Simulation summary

Si(100)-(2×1), with one Br on each dimer atom, one impact of a neutral 50 eV Ar atom, incident along the normal, aimed at a point 0.1 Å from the highest atom, which is Br, on a line that passes 0.10 Å from Br 2.1 Å above the top and 0.70 Å from Si at the top, slab at 0 K, at the moment of the greatest force on the projectile
functional: PBEsol on r2SCAN geometries
remark: not checked against measurements; one trajectory, not a mean
system potential energy measured from that of the unperturbed target and the free projectile: 33.77 eV